## BiCa2SbO6 (R3)
r2SCAN results
volume: 14 A^3/atom

## rubidium rhodium iodide (Rb3Rh2I9) (R3m)
HSE06 results
calculated band gap: 1.7 eV

## SrIrO4 (Pbcn)
r2SCAN results
maximum local magnetic moment: 0.93 Bohr magnetons
magnetization: 0.00 T
ferromagnetic stabilization energy relative to the lowest competing magnetic order: -145 meV per magnetic atom

## TiMn8Sr5Ba4O27 (R-3m)
r2SCAN results
bulk elastic modulus: 105 GPa